{"formula": "monoclinic HfO2 (-111) surface, originally unterminated, in which S replaces O at 0.8 per square nanometre", "case": "recoil ejection of Hf from the surface, kick along the outward normal to the Hf atom, which has 5 Hf-O and 1 Hf-S bonds to the surface and lies 1.13 Å below the highest atom, 1.31 nm² cell at 0 K, one trajectory after a recoil of 17.93 eV", "xc": "r2SCAN molecular dynamics", "θ of ejected HfOS (from the normal, on clearing the surface) [°]": 13, "in-plane translational energy of HfOS on leaving the surface [eV]": 0.05, "rotational and vibrational kinetic energy of HfOS on leaving the surface [eV]": 1.75, "substrate kinetic energy as HfOS escapes from the surface [eV]": 1.55, "largest substrate-atom displacement u_max at the instant the emitted HfOS gets clear [Å]": 0.74}
{"formula": "initially bare MgO(100), with O replaced by 2 Cl at 5.7 per nm²", "case": "recoil ejection of MgCl from the surface, kick along the outward normal to the group MgCl as a whole with ligands that it shared with its neighbours, which has 5 Mg-Cl and 1 Cl-Mg bonds to the surface and whose Mg lies 1.42 Å below the highest atom, 1.41 nm² cell at 0 K, one trajectory after a recoil of 7.92 eV", "xc": "r2SCAN molecular dynamics", "θ of ejected MgCl2 (from the normal, on clearing the surface) [°]": 38, "in-plane translational energy of MgCl2 on leaving the surface [eV]": 0.39, "rotational and vibrational kinetic energy of MgCl2 on leaving the surface [eV]": 0.71, "substrate kinetic energy as MgCl2 escapes from the surface [eV]": 1.32, "largest substrate-atom displacement u_max at the instant the emitted MgCl2 gets clear [Å]": 3.20}
{"formula": "initially bare amorphous InGaZnO4, then with 12.0 HCl per nm² added", "case": "recoil ejection of Ga(OH2) from the surface, kick along the outward normal to the group Ga(OH2) as a whole, which has 4 Ga-O bonds to the surface and whose Ga lies 6.90 Å below the highest atom, 1.16 nm² cell at 0 K, one trajectory after a recoil of 20.41 eV", "xc": "r2SCAN molecular dynamics", "remark": "may be off, as the trajectory didn't conserve energy well; a learned potential made the glass", "θ of ejected GaCl(OH)2 (from the normal, on clearing the surface) [°]": 9, "in-plane translational energy of GaCl(OH)2 on leaving the surface [eV]": 0.18, "rotational and vibrational kinetic energy of GaCl(OH)2 on leaving the surface [eV]": 2.35, "substrate kinetic energy as GaCl(OH)2 escapes from the surface [eV]": 2.61, "largest substrate-atom displacement u_max at the instant the emitted GaCl(OH)2 gets clear [Å]": 5.96}
{"formula": "Br-modified Al(110) (1.1 Br nm⁻² added to the bare surface)", "case": "recoil ejection of Br from the surface, kick along the outward normal to the Br atom, which has 1 Br-Al bond to the surface and is outermost, 0.90 nm² cell at 0 K, one trajectory after a recoil of 3.392 eV", "xc": "r2SCAN molecular dynamics", "θ of ejected BrAl (from the normal, on clearing the surface) [°]": 1, "in-plane translational energy of BrAl on leaving the surface [eV]": 0.00, "rotational and vibrational kinetic energy of BrAl on leaving the surface [eV]": 0.71, "substrate kinetic energy as BrAl escapes from the surface [eV]": 0.08, "largest substrate-atom displacement u_max at the instant the emitted BrAl gets clear [Å]": 0.15}